DFT results

DFT-HSE06 run on V₂Tl₄O₇ (P3̄m1) finished: computed direct gap Eg^dir = 3.29 eV, computed Eg^SOC = 3.02 eV, computed direct gap Eg,dir with spin-orbit coupling included = 3.04 eV
r²SCAN+rVV10 run on ZnPbO₂ (Pmn2₁) finished: computed direct gap Eg^dir = 2.77 eV, computed Eg^SOC = 2.57 eV
DFT-HSE06 run on ReHgO₄ (P2₁/c) finished: computed direct gap Eg^dir = 3.60 eV, computed Eg^SOC = 3.58 eV, computed direct gap Eg,dir with spin-orbit coupling included = 3.58 eV
DFT-r2SCAN run on YTeO₃F (P2₁/m) finished: computed direct gap Eg^dir = 3.72 eV, computed Eg^SOC = 3.62 eV